Simulation summary

According to ωB97X-D3(BJ), gas-phase ligand exchange between InF3 and SiH2I2 to form InF2I and SiH2FI has a In-I distance (new bond in the first product) of 2.56 Å, a In-I Mayer bond order (new bond in the first product) of 1.17, a Hirshfeld charge on the In in the first product of 0.76 e, a Si-F distance (new bond in the second product) of 1.60 Å, a Si-F Mayer bond order (new bond in the second product) of 1.11 and a Hirshfeld charge on the Si in the second product of 0.39 e.
According to HISS, O interstitial near the Al2O3–Si(001) interface (1.9 Å into the Si from interface 2, the lower (001) face of Si against Al2O3, bonded to 2 Si at charge 0, bonded to 2 Si at charge -2, Fermi level at the VBM of Si, against O2 molecules) (remark: one site in one model; its rebonding leaves an atom further out short of a bond; its depth differs with its charge; not checked against measurements) has a formation energy (charge -1) of -1.99 eV.
At the PBEsol level, the band of the antisymmetric deformation of CH3 bonded to Si (4 modes per cell) at the reacting site after the step O-H* + SiMe3(OEt) → O-SiMe2(OEt)* + CH4 on a-SiO2 with 4.1 surface OH sites per nm² (1.5 nm² cell) (remark: not checked against measurements; one small patch, and a learned potential made the glass; the product may have lower forms) shows an infrared intensity (per cell, field normal to the surface) of 7.6 km/mol.
According to harmonic transition-state theory on optB88-vdW//rev-vdW-DF2, the decomposition of chemisorbed or physisorbed RuCl(CO)3 to surface-bound Ru(CO)3 and Cl on Al/Ru-terminated RuAl(110) (remark: the same calculation in rev-vdW-DF2 missed its lab check on barriers) has a log10 of the forward rate constant in s⁻¹ (200 °C) of 11.0, a log10 of the forward rate constant in s⁻¹ (300 °C) of 11.5, a log10 of the forward rate constant in s⁻¹ (400 °C) of 11.9 and a log10 of the backward rate constant in s⁻¹ (300 °C, per site at unit coverages) of 12.2.
At the r2SCAN level, a Zn atom (bonded to 5 O; 3.33 Å from the defect) at interstitial H (charge -1; as H on metal; nearest metals Zn at 1.6 Å, Zn at 1.7 Å, In at 2.9 Å, In at 2.9 Å and Zn at 3.0 Å) in amorphous phase of In-Ga-Zn-O with 1:1:4 cation stoichiometry (remark: not checked against measurements; a learned potential made the glass; usually not the lowest form at this charge; without the cell's charged background, about 0.2 eV higher per unit of positive charge; with the core hole its sign may differ) shows an initial-state Zn 1s binding-energy shift (relative to its element's mean in the defect-free film) of 0.05 eV and an initial-state Zn 1s binding-energy shift (relative to the same atom without the defect) of 0.10 eV.
According to LAK on r²SCAN geometries, the F-43m phase of ZnSe with As-for-Se substitution at 6.25% of the Se positions (doping level 1.4×10²¹ cm⁻³) (periodic array of neutral dopants, at the undoped r2SCAN lattice, no spin-orbit coupling) (remark: not checked against measurements) has a Fermi level below the valence band edge (undoped host with as many holes in jellium) of 0.219 eV.
At the rev-vdW-DF2//r²SCAN+rVV10 level, the etch step (*N)2(*NH)GaBr → the surface without it + GaBr(g) (GaBr leaving; once the site has reacted with 1 HBr) on bare GaN(10-10) (0.99 nm² cell) (remark: not checked against measurements; a higher saddle may lie on the way; a spin crossing wasn't calculated; it's only for a move to another site; the saddle covers only part of the step; the saddle may be that of another motion) shows an activation barrier of 3.26 eV, a reverse barrier (from the adsorbed products) of 0.10 eV and an overall barrier (largest rise from any state to a later one, desorption included) of 5.95 eV.
According to ωB97M-V//ωB97X-D3(BJ), the gas-phase reaction GeH(OH)3 + H2O → Ge(OH)4 + H2 has a reaction enthalpy at 298 K of -36.5 kJ/mol, a Gibbs energy of reaction at 100 °C and 1 bar of -19.8 kJ/mol, a Gibbs energy of reaction at 200 °C and 1 bar of -16.0 kJ/mol, a Gibbs energy of reaction at 300 °C and 1 bar of -12.4 kJ/mol and a Gibbs energy of reaction at 400 °C and 1 bar of -9.2 kJ/mol.
According to RPBE, A1 (fcc) Cu as an ideal crystal (pulled normal to (55-1) at 0 K with the lateral lattice held and no shear, in its smallest cell, which allows no slip, tension positive) has a normal stress (at 18% strain) of 15.5 GPa, a normal stress (at 21% strain) of 16.1 GPa, a normal stress (at 24% strain) of 16.5 GPa, a normal stress (at 27% strain) of 16.6 GPa, a normal stress (at 30% strain) of 16.6 GPa and a normal stress (at 30.75% strain) of 16.6 GPa.
According to HSE06, the H interstitial paired with an As-for-Ge substitution in rutile germanium oxide (charge +1, spin 1/2, about C1 symmetry, nucleus: H with 1 O at 0.99 Å, part of the defect, 2.52 Å from the atom with the most spin) (remark: this charge is never the stable one) has an isotropic ¹H hyperfine coupling a of -7.26 MHz, an axial ¹H hyperfine coupling b (A∥ = a + 2b) of 5.18 MHz, a net spin on the atom (in its Voronoi cell) of 0.002 electrons, a net s spin on the atom (in its PAW sphere) of -0.002 electrons and a net p spin on the atom (in its PAW sphere) of 0.001 electrons.
At the LAK on r²SCAN geometries level, an O atom (bonded to 2 In and 1 Ga; 3.80 Å from the defect) at interstitial H (charge -1; as H on metal; nearest metals In at 1.8 Å, In at 2.0 Å, Ga at 2.7 Å, In at 3.5 Å and In at 3.6 Å) in amorphous In-Ga-O with In:Ga = 2:1 (remark: such values missed their lab check; a learned potential made the glass; usually not the lowest form at this charge; includes a lasting rearrangement of the glass) shows a quadrupole coupling C_Q of ¹⁷O of 4.84 MHz.
At the PBEsol ΔSCF on r²SCAN+rVV10 geometries level, a C atom (bonded to O and Co; one of 2 alike) of intact adsorbed dicobalt hexacarbonyl tert-butylacetylene on adsorbate-free Rh (111) facet (coverage 1.01 per nm²) (remark: not checked against measurements; partly dissociated, with a bond stretched by over 18%; at best metastable, as a reacted form is lower) shows a core-level C 1s binding-energy shift (relative to C bonded to O and Co in gaseous CCTBA, a mean over 6 such atoms, after adding the adsorbate-free surface's work function) of -2.30 eV.
At the rev-vdW-DF2 level, an adlayer of Al(CH3) on Ir(100) (1.19 nm² cell) (remark: not checked against measurements; a forced packing, past saturation) shows a mean formation energy per adsorbate (10.9 per nm², against Al(s), CH4(g) and H2(g)) of -1.51 eV, a mean formation energy per adsorbate (11.8 per nm², against Al(s), CH4(g) and H2(g)) of -1.18 eV and a mean formation energy per adsorbate (13.4 per nm², against Al(s), CH4(g) and H2(g)) of -0.48 eV.
At the binary-encounter-Bethe (BEB) theory on G0W0 levels//ωB97X-D3(BJ) level, gaseous In(OiPr)3 (name: triisopropoxoindium) (remark: not checked against measurements) shows a total electron-impact ionization cross section at 70 eV of 35.9 Å², a total electron-impact ionization cross section at 100 eV of 35.5 Å², a total electron-impact ionization cross section at 200 eV of 28.8 Å², a total electron-impact ionization cross section at 500 eV of 17.3 Å² and a total electron-impact ionization cross section at 1000 eV of 10.6 Å².
According to r²SCAN + harmonic transition-state theory, an O vacancy near the Al2O3/cation-terminated In0.5Ga0.5As(001) interface (2.0 Å into the amorphous Al2O3 from interface 1, the upper cation-terminated (001) face of In0.5Ga0.5As against Al2O3, total charge +2, reaction: H in the O vacancy + H on a nearby anion → the vacancy + H2) (remark: one path at one site in one model; only H's modes are counted; no tunnelling; not checked against measurements) has a kinetic isotope effect on the forward rate, hydrogen over deuterium (at 125 °C) of 3.1, a kinetic isotope effect on the forward rate, hydrogen over deuterium (at 400 °C) of 2.0, a kinetic isotope effect on the reverse rate, hydrogen over deuterium (at 125 °C) of 1.3 and a kinetic isotope effect on the reverse rate, hydrogen over deuterium (at 400 °C) of 1.5.
At the HSE06 level, a Mg-for-Si substitution in zinc-blende carborundum (net spin 2 μB at charge 0 and 1 μB at charge -1) (remark: such barriers missed their lab check, and real ones can be far lower) shows a Marcus capture barrier (electron capture at charge 0) of 0.87 eV and a Marcus capture barrier (hole capture at charge -1) of 0.15 eV.